Simulation summary

We ran HSE06 on lead replacing silicon (Pb_Si) in SrPt2CuSi2 (P-3m1, no. 164) (sublattice concentration 1/8) and found that its substitution energy E_sub is 1.2 eV.
When beryllium replacing tin (Be_Sn) in orthorhombic tin(II) sulfide (Pnma, no. 62) (sublattice concentration 1/16) is calculated with PBEsol, the substitution energy E_sub is -0.1 eV.